## monoclinic GaAgSeSO8 (Cm)
DFT-PBEsol results
maximum phonon frequency at Γ (simulation cell): 1175 cm⁻¹

## (110)-oriented cubic HgTm surface (Pm-3m), 5.2 Å film
optPBE-vdW results
electron work function: 3.51 eV

## Cd4Zn4S5Te3 (P3m1), Se substituting for S (site 5 of 5), 1 in 15
PBE0 results
calculated largest eigenvalue gap in the neighborhood of the Fermi level: 1.292 eV
calculated highest occupied to lowest unoccupied eigenvalue gap: 1.292 eV

## SrCa3Cu4 (P3m1), Ta substituting for Ca (site 3 of 3), 1 in 12
DFT-PBEsol results
density of states within about 0.4 eV of the Fermi energy: 0.692 states/eV per atom

## orthorhombic Ni3Cu2Ti (Imm2)
r2SCAN+rVV10 results
atomic volume: 11.7 Å^3/atom

## monoclinic Ga2TeSe (C2/m), two-dimensional (2D) nanosheet, 1 layer
DFT (LDA) results
remark: doubtful: it includes the strain energy of another functional's geometry
enthalpy of formation: -0.38 eV per atom

## rhombohedral GaInSc2O6 (R-3)
DFT-HSE06 results
remark: doubtful: it includes the strain energy of another functional's geometry
enthalpy of mixing ΔH_mix from the R-3 end members ScInO3 and ScGaO3: 2.302 meV per atom

## (110)-oriented zircon-type HoPO4 surface, 9.8 Å film
DFT-PBEsol results
mean nearest-neighbour (NN) spacing: 1.670 Å
film thickness t from the outermost nuclear positions: 9.110 Å
smallest interatomic separation: 1.537 Å

## tetragonal Al2Y3 (P4/mbm), Al_Y[0] (4-fold site), 30-atom cell
DFT-HSE06 results
density of states within about 0.4 eV of the Fermi energy: 0.692 states/eV per atom

## cubic FeCo2Si (Fm-3m), Cd_Co, 1 in 16
PBEsol+DMFT results
largest paramagnetic-state d-shell local moment at long times: 2.446 μB
highest instantaneous on-site magnetic moment of the d electrons: 2.668 μB

## tetragonal AlCu2CaS4 (I-42m), V_Al[0], 32-atom cell
r2SCAN+D3(BJ)-ATM results
density of states within about 0.4 eV of the Fermi energy: 0.464 states/eV per atom

## monoclinic Cu2SiS3 (Cc), Sn substituting for Si, 1 in 6
PBEsol+D3 results
remark: doubtful: it includes the strain energy of another functional's geometry
substitution energy E_sub: 1.03 eV

## tetragonal AuPdZr4 (P4/mmm), Au_Zr[0] (14-fold site), 24-atom cell, from the pure elements
PET-MAD-S 1.6 (machine-learned potential) results
E_f: 0.18 eV

## tetragonal GaPt2Ti2Sb (I-42d), Sc_Ti, 1 in 8
DFT-r2SCAN results
a: 6.111 Å
unit-cell parameter c: 12.20 Å
doped-site bond distance d_avg, averaged over the 10 nearest neighbours: 2.919 Å
change in average atomic volume: 1.216 %

## SrAu2ZnAl (F222)
DFT-PBEsol results
calculated electronic band gap: 0.00 eV

## Y3Ni2Zn (P4/mmm), neutral H interstitial, 24-atom cell, from the pure elements
DFT-HSE06 results
remark: doubtful: it includes the strain energy of another functional's geometry
E_f: -0.53 eV